DFT results

cubic AlCuAuMn (F-43m), (110) surface, 4.3 Å film by LDA => work function 4.69 eV
In₂Sb₄Se₄Te₅, Ge_Sb center (site 3 of 4) in a sheet, 25% Ge by PBEsol (remark: doubtful) => work function 5.20 eV
tetragonal Al₂CoIr (P4/mmm), (110) surface, 4.1 Å film by r2SCAN => work function 4.78 eV
monoclinic TaTi₂Zr₃N₆ (C2/m), (010) surface, 9.4 Å film by HSE06 => work function 2.47 eV
In₂NiCa, thin film exposing the (001) face, about 8 Å thick, with Al for the outermost In by vdW-DF3-opt2 => work function 4.11 eV
CaAu4Cd2 (I4/mmm), (100) surface, 3.5 Å film by PBEsol => work function 4.93 eV
hexagonal BiPbK (P6₃mc), (10-10) surface, 8.1 Å film by PBEsol => work function 3.60 eV
Zn₂SrAs₂, thin film exposing the (100) face, about 8 Å thick (on the ordered crystal's own axes), with Bi for the outermost As by PBEsol => work function 3.67 eV
Sr2IrZn (R3m), (11-20) surface, 19.5 Å film by PBEsol => work function 2.95 eV
Ag8Cu (P-31m), (0001) surface, 6.9 Å film by HSE06 (remark: doubtful) => work function 4.38 eV
HfAuCuIn, (110) film, about 9 Å thick, with Zn for the outermost Cu by vdW-DF3-opt1 => work function 4.53 eV
hexagonal InTi₄C₂P (P-6m2), (11-20) surface, 6.2 Å film by LDA => work function 3.94 eV